Simulation summary

r2SCAN+rVV10 run on amorphous SiOC (9 at.% C, no H, modeled as Si42C10O64), one Ar atom, in the ring of 10 Si, 1 C and 9 O forming one cell's limiting constriction, whose centre lies 2.33 Å from the nearest atom of the undistorted network, shortest contact 2.57 Å for Ar···O (remark: the glass is a bond-switching model) finished: hopping distance for the barrier crossing = 5.9 Å, maximum host-atom displacement between the endpoints of the migration step = 0.2 Å, activation energy for that single hop out of the shallower well (coarser computational settings) = 1.18 eV, ETS − E(deeper site) for that single hop at coarser settings = 1.18 eV